Crystal & System & Method & Remark & C_Q(¹¹⁵In) [MHz] & Asymmetry parameter of the nuclear quadrupole interaction \\
\hline
InGaZnO$_{4}$ in the amorphous state & In atom (bonded to 5 O; 2.65 Å from the defect) at interstitial H (charge -1; as a hydroxyl; nearest metals Zn at 2.4 Å, In at 2.6 Å, In at 2.6 Å, Zn at 2.8 Å and In at 3.2 Å) & r²SCAN & such values missed their lab check, which had only other elements; a learned potential made the glass; it may ionize in a larger cell; metals trap two of the electrons, and in HSE06 such forms are almost never as stable as charge +1; includes a lasting rearrangement of the glass & -258 & 0.89 \\